DFT results

Calculations on an ordered monolayer of the phosphonic acid C4H11O3P (R-PO(OH)2 → RPO3H* + ½ H2, R = butyl) on theta-TaN(0001) terminated by Ta (3.36 molecules per nm², 1 per cell) with rev-vdW-DF2 (remark: this kind of calculation missed its lab check; such tilts were far too large; a packing that reacted further is lower, so the layer may not last) yield a tail tilt angle θ from the surface normal of 86 °.